rev-vdW-DF2 predicts that the band of the symmetric N-H stretch of weakly hydrogen-bonded NH2 bonded to Si (the higher in wavenumber of 2 such; 4 modes per cell) on α-cristobalite SiO2(101) with 4.9 NH2 per nm² (1.6 nm² cell) (remark: one of several forms of this termination) has an average interatomic distance in the bonds that stretch of 1.026 Å.
DFT-PBEsol gives the band of the Si-Cl stretch of Cl bonded to Si (mixed with the motion of the slab's own bonds; one mode per cell) at the reacting site after the step BCl3(g) → BCl2* + Cl* (at the two atoms of one dimer (bare Si and bare Si)) on otherwise H-terminated Si(001)-2×1 (2.4 nm² cell) (remark: the product may have lower forms) an average interatomic distance in the bonds that stretch of 2.087 Å.